Computed values

Within MACE-MPA-0 (machine-learned potential), the (110) Fe5Co4Pd surface in P4/m (d_slab = 9.0 Å) is found to have a surface energy of 2.56 J m⁻².